{"compound": "bare Ru(0001) slab", "system": "reaction [C4H9N]H* + Hf(NMe2)4 → [C4H9N]Hf(NMe2)3* + HNMe2 (Hf(NMe2)4 = tetrakis(dimethylamido)hafnium) at a full inhibitor layer of butylamine (bound by BuNH2 → C4H10N* + ½ H2; 2.5 per nm²), 1.57 nm² of surface per supercell", "method": "rev-vdW-DF2//r2SCAN+rVV10", "remark": "not checked against measurements", "reaction energy with the products still adsorbed, referenced to the separated reactants [eV]": -0.02}